DFT results

1. isolated Ir adatom on Ir(111) with 0.25 ML of Au substituted into the surface layer: transition-state theory on PBEsol with r²SCAN+rVV10's prefactor (remark: not checked against measurements; the added element's arrangement is assumed) rate per path of hopping in the easiest direction (25 °C) 1.9e-12 s⁻¹, rate per path of hopping in the easiest direction (100 °C) 1.4e-07 s⁻¹, rate per path of hopping in the easiest direction (250 °C) 0.047 s⁻¹, rate per path of hopping in the easiest direction (400 °C) 55 s⁻¹